{"compound": "ordered Sc0.5In0.5N", "space_group": "R-3m", "system": "at a pressure of 4 GPa", "method": "DFT (PBE)", "volume [Å³ per atom]": 12.1}
{"compound": "ordered Mo0.5W0.5S2", "space_group": "P-3m1", "method": "rev-vdW-DF2", "volume [Å³ per atom]": 18.0}
{"compound": "Al2Mg", "space_group": "P-3m1", "method": "r2SCAN meta-GGA", "volume [Å³ per atom]": 17.9}
{"compound": "AlIn3N6Sc2", "space_group": "Amm2", "method": "PET-MAD-S 1.6 (machine-learned potential)", "volume [Å³ per atom]": 11.5}